Computed values

Crystal, Space group, System, Theory, Remark, Electron affinity [eV], experiment
YFBr2, Immm, "sheet, 2 layers", rev-vdW-DF2, -, 4.0, -
Sr3Cd2P4, C2/m, "(010) surface plane, film thickness 8.6 Å", HSEsol, -, 2.6, -
NaYSSe, R3m, "(11-20) surface, 6.0 Å film", DFT-HSE06, -, 2.6, -
Sr2AsI, -, "(11-20) surface slab, around 9 Å in thickness, indices relative to the ordered structure's axes", HSEsol, -, 2.1, -
Hf3TiS3Se5, Pm, "two-dimensional structure, 2-layer", rVV10, -, 5.5, -
BeCd3S4, I-42m, "(100) surface plane, film thickness 11.2 Å", HSEsol, -, 5.1, -
KLiZnO2, C2/m, "(100) surface plane, film thickness 9.3 Å", DFT-PBEsol, -, 1.2, -
Al2S3, C2/m, "(100) surface plane, film thickness 14.9 Å", TM, -, 4.4, -
InGa3TeSe3, Cm, "two-dimensional structure, 1L", HSE06+D3, doubtful, 3.9, -
ZrGeSSe3, Cmc21, "two-dimensional structure, 1L", r2SCAN+D3(BJ), -, 4.1, -
SnSiGe2, Imm2, "(110) surface plane, film thickness: 11.8 Å, termination: H", DFT (LDA), -, 3.8, -
BaO6Cl2, Fdd2, "(010) surface plane, film thickness 13.3 Å", SCAN+rVV10, -, 1.6, -
Cu2AlBSe4, I-4, "(100) surface plane, film thickness 13.4 Å", DFT-r2SCAN, -, 4.9, -
Sn2PtS6, C2/m, "sheet, 2 layers", optB88-vdW, -, 5.1, -
HfO2, Pbcn, "(010) surface plane, film thickness 11.4 Å", r2SCAN+D3(BJ), -, 2.6, HfO2 (phase not stated): electron affinity 2.7 eV
BeZn2Te3, -, "(100) surface slab, approx. thickness: 8 Å, orientation: {110} (parent cubic basis)", DFT (LDA), -, 3.5, -
ScTeI, -, two-dimensional structure, DFT-HSE06, -, 4.1, -
Cd3Zn2SeTe4, I-4m2, "(100) surface plane, film thickness 6.6 Å", DFT (LDA), -, 4.2, -
Bi3SbS6, -, "(110) surface slab, around 8 Å in thickness, indices relative to the ordered structure's axes", PBEsol+D3(BJ), -, 4.4, -
Ag2ClBr, Fmm2, "(010) surface plane, film thickness 17.7 Å", DFT-HSE06, -, 4.0, -
ZnSe, Pmmn, "(010) surface plane, film thickness 12.3 Å", SCAN+rVV10, -, 3.8, ZnSe (F-43m): electron affinity 4.1 eV
Ga2Al2NP3, R3m, "(11-20) surface plane, film thickness 3.7 Å", DFT-HSE06, -, 3.2, -
ZrP2O6F2, P-3m1, "two-dimensional structure, 2-layer", HSEsol, -, 3.2, -
CuGeNO, Pmc21, "(010) surface plane, film thickness 6.7 Å", DFT-HSE06, -, 4.0, -
Cs2LiCrBr6, P-3m1, "(10-10) surface plane, film thickness 12.9 Å", vdW-DF2, -, 3.8, -
Cu2ZnSnSeTe3, Cm, "(010) surface, 12.7 Å film", GAM, -, 4.1, -
B5As3Sb2, C2, "(100) surface plane, film thickness 15.7 Å", DFT-HSE06, -, 4.9, -
chalcopyrite LiAlTe2, -, "(110) surface plane, film thickness 11.2 Å", DFT-HSE06, -, 3.4, -
Sb4SSeTe4, Cm, "two-dimensional structure, 1L", HSE06@PBE, doubtful, 3.9, -
YAgS2, C2, "(100) surface plane, film thickness 16.6 Å", HISS, -, 4.2, -
Ag2HgSiSe3Te, Cm, "(010) surface, 12.5 Å film", mBEEF, -, 4.9, -
Li3NbO4, I4/mmm, "(100) surface, 8.2 Å film", optB88-vdW, -, 3.6, -